Simulation summary

N substituting for O, with H added, near the a-HfO2/a-InGaZn4O7 interface, 6.7 angstroms inside the InGaZn4O7 (amorphous) from interface 1 by r2SCAN meta-GGA (remark: one site in one model; a metastable level in HSE06; the glass itself may hold the carrier; the passivant doesn't stay bonded at the defect; includes a wider rearrangement of the stack; its depth differs with its charge; the same calculation in HSE06 missed its lab check) -> transition level above valence band of amorphous InGaZn4O7 (+3/+2) 0.63 eV, transition level above valence band of amorphous InGaZn4O7 (+2/+1) 0.94 eV
freestanding (010)-oriented monoclinic HfO2 (P21/c) thin film with a thickness of 6 cation layers, H2O uptake: 3 per 26 Å² per face by r²SCAN+rVV10 (remark: not checked against measurements) -> mean bond length in cation layer 1 (counted from the surface, mean of both faces) 2.120 Å, mean bond length in cation layer 2 (counted from the surface, mean of both faces) 2.127 Å, mean bond length in cation layer 3 (counted from the surface, mean of both faces) 2.126 Å
amorphous In-Ga-Zn oxide (In:Ga:Zn = 1:1:4), Ga atom (with a share of the trapped electrons; neighbours O at 1.88, 1.96 and 2.00 Å; nearest metal In at 2.77 Å; 4.32 Å from the defect) at an O vacancy holding one H (charge -1; as H on metal; the missing O was bonded to 1 In and 2 Zn; nearest metals Zn at 1.9 Å, Zn at 1.9 Å, In at 2.5 Å, Zn at 3.0 Å and Ga at 3.1 Å) by HSE06 ΔSCF on r²SCAN geometries (remark: not checked against measurements; a learned potential made the glass; metals trap two of the electrons, and in HSE06 such forms are almost never as stable as charge +1; includes a lasting rearrangement of the glass; without the cell's charged background, about 0.2 eV higher per unit of positive charge) -> core-level Ga 2p binding-energy shift (relative to its element's mean in the defect-free film) 0.07 eV
α-AlF3 (R-3c), La on Al's site by DD-RSH-CAM -> distance from the La atom to its nearest neighbour, F (charge +2) 2.20 Å, displacement of the La atom from the lattice site (charge +2) 0.47 Å, distance from the La atom to its nearest neighbour, F (charge +1) 2.18 Å, displacement of the La atom from the lattice site (charge +1) 0.45 Å, distance from the La atom to its nearest neighbour, F (charge 0) 2.21 Å, displacement of the La atom from the lattice site (charge 0) 0.16 Å
amorphous InGaZnO4, O atom (bonded to 2 In and 1 Ga; 3.11 Å from the defect) at an O vacancy (charge +2; the missing O was bonded to 2 In and 1 Zn; nearest metals In at 2.2 Å, Ga at 2.4 Å, Zn at 2.7 Å, Ga at 3.0 Å and In at 3.0 Å) by r2SCAN meta-GGA (remark: such values missed their lab check; a learned potential made the glass) -> quadrupole coupling C_Q of ¹⁷O 5.81 MHz, field-gradient asymmetry η 0.37
gas-phase reaction TeH(OMe) → Te + MeOH by transition-state theory on CCSD(T)//PBE0-D3(BJ) (remark: not checked against measurements; the products need a change of spin) -> log10 of the high-pressure rate constant in s⁻¹ (200 °C) -4.5, log10 of the high-pressure rate constant in s⁻¹ (300 °C) -1.4, log10 of the high-pressure rate constant in s⁻¹ (400 °C) 0.7
polar orthorhombic (Pca21) ZrO2 with Mg on 3.12% of the cation sites and compensating vacancies on 1.56% of the O sites, (001) film at -2% biaxial strain, one quasi-random Zr31MgO63 cell, uniform polarization reversal with oxygen crossing the cation planes, through Pbcm by DFT (PBEsol) (remark: not checked against measurements) -> switching barrier 123.4 meV per formula unit, energy of the reversed state relative to the start, with the dopants left in place -0.1 meV per formula unit, spontaneous polarization (half the charge switched along c) 64.2 μC/cm²
He–Ca pair (neutral atoms, isolated), screened-to-unscreened ratio of the internuclear potential, for the lowest state found by scalar-relativistic r²SCAN (remark: not checked against measurements) -> screening function (1.2 Å apart) 0.0182, screening function (1.3 Å apart) 0.0136, screening function (1.4 Å apart) 0.0101, screening function (1.5 Å apart) 0.00757, screening function (1.6 Å apart) 0.00574, screening function (1.8 Å apart) 0.00357
Si3Ge (P-4m2) with Al on 3.12% of the Ge sites (3.8×10²⁰ cm⁻³), ordered alloy, periodic array of neutral dopants, at the undoped r2SCAN lattice, no spin-orbit coupling by HSE06 on r²SCAN geometries (remark: not checked against measurements) -> shift of the valence band edge on doping (aligned at the host's cores) 0.090 eV, spectral weight kept by the valence band edge 95 %, share of the valence band edge on Al 1.9 %, shift of the conduction band edge on doping (aligned at the host's cores) 0.036 eV, spectral weight kept by the conduction band edge 98 %, share of the conduction band edge on Al 0.5 %
amorphous Al2O3 film on amorphous InGaZn4O7, Zn atom (bonded to 5 O at 1.95 to 2.21 Å; 5.3 Å into the amorphous InGaZn4O7 from the interface) in a stack by r²SCAN ΔSCF on HSE06 geometries (remark: atoms' shifts narrowly missed their lab check; one small model of the interface) -> core-level Zn 2p binding-energy shift (relative to the mean line inside the amorphous InGaZn4O7) -0.13 eV
amorphous Al2O3 with 7.2 OH per nm², carrying the product of Ru(dmbd)(CO)3 → Ru(dmbd)(CO)2* + CO, reaction Ru(dmbd)(CO)2* + H2 → Ru(dmbd)(CO)(H2)* + CO (with the co-reactant's H-H bond parted), 1.11 nm² cell by optB88-vdW//r²SCAN+rVV10 (remark: not checked against measurements; one patch of a glass that a learned potential made; the slab has a lower form) -> activation barrier (from the adsorbed state) 1.65 eV, transition-state energy (relative to the separated reactants) 1.51 eV, reaction energy (from the separated reactants to the adsorbed products) 1.05 eV, reaction energy (from the separated reactants to the separated products) 1.44 eV, desorption energy of the gaseous product 0.39 eV
W (Im-3m), F_i diffusion, rate-limiting transition state for 3D diffusion, F adjacent to 5 W by r2SCAN meta-GGA -> vibrational energy ħω of F in the fixed host (lower of two modes across the path) 59 meV, vibrational energy ħω of F in the fixed host (higher of two modes across the path) 87 meV
Pca2₁ ZrO2 with Al on 3.12% and Ta on 3.12% of the cation sites, zero stress, single Zr30AlTaO64 SQS, single domain, axis 1 ∥ long axis, axis 3 ∥ P (fluorite reference) by r²SCAN+rVV10 (remark: not checked against measurements) -> elastic constant C44 84 GPa, elastic constant C55 84 GPa, elastic constant C66 119 GPa
amorphous In-Ga-Zn-O (In:Ga:Zn = 5:1:6), O atom (bonded to 1 In and 3 Zn; 3.89 Å from the defect) at an O vacancy (charge +2; the missing O was bonded to 2 In and 2 Zn; nearest metals In at 2.5 Å, Zn at 2.6 Å, Zn at 2.6 Å, Zn at 2.6 Å and In at 2.7 Å) by HSE06 on r²SCAN geometries (remark: such values missed their lab check; a learned potential made the glass) -> quadrupole coupling C_Q of ¹⁷O 2.70 MHz
titanium-doped tetragonal-phase ZrO2 (P42/nmc), doping level 6.25% of cation sites, on a (001) polar-phase template at +1% epitaxial strain, in its own energetically favored orientation, one Zr30Ti2O64 quasirandom configuration by DFT-LDA (remark: not checked against measurements; the tetragonal cell is distorted, and is tetragonal only on average) -> shortest edge of the pseudocubic cell 5.000 Å, middle edge of the pseudocubic cell 5.045 Å, longest edge of the pseudocubic cell 5.253 Å
Sc-doped m-Hf0.5Zr0.5O2 (P21/c), 12.5 cat% Sc, with 3.12% compensating O vacancies, on a (001) polar-phase template at 0% epitaxial strain, in its own energetically favored orientation, one Hf14Zr14Sc4O62 quasirandom configuration by DFT (PBEsol) (remark: not checked against measurements) -> mean static permittivity (at fixed strain) 18.6, static permittivity normal to the film (at fixed strain, with its long axis along the film's normal and its twofold axis in the film's plane) 16.3, mean optical permittivity 5.04, lowest principal static permittivity (at fixed strain) 15.9, middle principal static permittivity (at fixed strain) 19.8, highest principal static permittivity (at fixed strain) 20.0
gas-phase reaction ReO3Me + H2O → ReO3(OH) + CH4 by ωB97M(2)//PBE0-D3(BJ) (remark: not checked against measurements; the barrier from the reactants' complex may be much higher) -> activation enthalpy at 298 K (one step, from separated reactants) 145.8 kJ/mol
Mo(CO)6* → Mo(CO)5* + CO* on Mo(111) by RPBE//rev-vdW-DF2 -> activation barrier from the adsorbed reactant 0.00 eV, energy of the transition state relative to the gas-phase reactant -1.82 eV
the gas-phase dissociative electron attachment e⁻ + BBr3(OMe2) → BBr2(OMe2)⁻ (as loosely held pieces) + Br by PBE0-D3(BJ)//ωB97X-D3(BJ) (remark: not checked against measurements) -> thermochemical threshold energy at 0 K 3.03 eV
bilayer of H-MoSTe (S-Mo-Te from the bottom) on MoSe2 in AbA BcB stacking, stacking listed bottom to top, anions in uppercase, layers strained to a common in-plane lattice constant by r²SCAN+rVV10 (remark: not checked against measurements) -> valence band maximum relative to the vacuum above (at Γ) -3.885 eV, share of the valence band maximum on layer 1 from the bottom 54 %, share of the valence band maximum on layer 2 from the bottom 46 %, conduction band minimum relative to the vacuum above (at 0.56 of the way from Γ to K) -3.337 eV, share of the conduction band minimum on layer 1 from the bottom 3 %, share of the conduction band minimum on layer 2 from the bottom 97 %
subsurface interstitial H under the Al-terminated RuAl(100) surface, the most weakly bound atom of an adsorbed layer of 9.8 H atoms/nm² (7 per cell), with the others left on the surface, most stable site 2.15 to 4.3 Å deep by rev-vdW-DF2 -> largest displacement of a host atom (in the cell, from all its H atoms together) 0.30 Å, strain energy of the host lattice (in the cell, from all its H atoms together) 0.88 eV
polar o-phase HfO2 with Zr replacing 50% of the cations plane by plane, in adjacent cation planes normal to its b axis, zero stress, Hf16Zr16O64 supercell, homogeneous polarization switching via the tetragonal phase by r2SCAN meta-GGA (remark: the same calculation in r2SCAN+rVV10 missed its lab check; real films switch at far lower fields) -> intrinsic coercive field from the path's steepest slope (forward) 14.4 MV/cm, intrinsic coercive field from the path's steepest slope (backward) 14.4 MV/cm
otherwise H-terminated Si(001)-(2×1), reaction SiCl3* + H* → SiCl2* + HCl(g) (elimination from an adsorbed fragment; the group's Cl leaves with the other site's H, and its Si atom bonds to that site) at neighbouring atoms of two dimers in one row (Ge-SiCl3 and Ge-H), 2.36 nm² surface cell by HSE06-D3(BJ)//r²SCAN+rVV10 with a ωB97M-V cluster correction (remark: not checked against measurements) -> reaction energy (to the separated products) 2.03 eV, reaction energy (to the adsorbed products, before desorption) 1.83 eV, desorption energy of the gaseous product 0.21 eV
reaction 2 NH2* → NH3* + NH* on N/Ti-terminated TiN(100) by rev-vdW-DF2 (remark: this method missed its lab check; the top lies below the separated reactants or products) -> activation barrier from the separately adsorbed reactants 0.35 eV